Calculated properties

compound & space group & system & theory & remark & result \\
\hline
tetragonal Ag2BeSnS4 & I-42m & - & hybrid DFT (HSE06) & - & complexity factor of the holes in HSE06 2.6; hole mass in HSE06, in the lightest direction 0.77 mₑ; hole mass in HSE06, in the heaviest direction 1.04 mₑ; least vertical distance from the holes' band to the next, near its edge, in HSE06 0.01 eV; assured complexity factor of the holes in HSE06 2.5; assured density-of-states mass of the holes in HSE06 1.70 mₑ \\
Fe2Co5Sn & Pbam & (201) surface & DFT (r2SCAN) & - & surface energy 1.82 J/m² \\
monoclinic Mn2VO5 & C2/c & - & hybrid DFT (HSE06) & - & theoretical band gap 1.61 eV \\
cubic HfGa26As27 & F-43m & - & DFT (r2SCAN) & - & shear modulus 38 GPa; Young's modulus 97 GPa \\
triclinic Ba3SrSb2O9 & P-1 & - & DD-r2SCANH with spin-orbit coupling & - & theoretical band gap 6.59 eV \\
hexagonal AuSb & P63/mmc & - & r2SCAN+rVV10 & - & bulk modulus 101 GPa \\
YCoSi2 & Cmcm & (061) surface, no spin & DFT (r2SCAN) & - & surface energy 1.68 J/m² \\
TbVO4 & I41/amd & (100) surface & the study of adsorption in HSE06 (starting from r2SCAN's structures) & - & adsorption energy of H2O by HSE06 -0.75 eV; adsorption energy of NH3 by HSE06 -0.86 eV; adsorption energy of H2O less that of NH3 by HSE06 0.11 eV \\
(110)-oriented monoclinic Ag2In2Se3S surface & C2 & - & r2SCAN+rVV10 & perhaps lowered by a distortion & surface energy 0.48 J/m² \\
monoclinic Y5Re2O12 & C2/m & - & DFT (r2SCAN) & - & volume 13.1 Å³ per atom \\
Ti6Co7Al16 & Fm-3m & (110) surface & DFT (r2SCAN) & - & surface energy 2.03 J/m² \\
(112)-oriented orthorhombic TaW3 surface & Immm & - & DFT (r2SCAN) & - & work function 4.77 eV \\
(100)-oriented monoclinic MgNiSi2 surface & P21/m & - & BEEF-vdW, on RPBE's structures & - & adsorption energy of H by BEEF-vdW -0.07 eV; adsorption energy of CO by BEEF-vdW -0.89 eV; adsorption energy of H less that of CO by BEEF-vdW 0.82 eV \\
PbFCl-type LaSeF & - & - & DFT (r2SCAN) & - & density 6.36 g/cm³; energy above competing phases 8 meV/atom; cohesive energy 5.78 eV/atom \\
orthorhombic SrYCuS3 & Cmcm & - & hybrid DFT (HSE06) & - & theoretical least direct gap 2.52 eV; theoretical band gap with spin-orbit coupling 2.29 eV; density 4.26 g/cm³; energy above competing phases -49 meV/atom \\
monoclinic Cu2ZnGeSeS3 & Cm & - & r2SCAN+rVV10 & - & bulk modulus 83 GPa \\